DFT results

Si(001)-(2×1):Cl surface, apart from the reacting sites, reaction SiHCl3(g) → SiHCl2* + Cl* (dissociative adsorption) at the two atoms of one dimer (bare Si and bare Si), 2.36 nm² supercell
functional: HSE06-D3(BJ)//r2SCAN+rVV10 with a ωB97M-V cluster correction
remark: not checked against measurements
adsorption energy before reaction (negative if bound): -0.76 eV
reaction energy ΔE, separated reactants → product: -2.24 eV

low-cristobalite SiO2(101) with 4.9 single silanol groups per square nanometre, reaction O-H* + CoCp2 → O-Co(C5H5)* + CpH (first ligand exchange), 1.63 nm² supercell
functional: r2SCAN+rVV10
remark: not checked against measurements
adsorption energy before reaction (negative if bound): -0.74 eV
pre-desorption reaction energy, from separated reactants to adsorbed products: -0.37 eV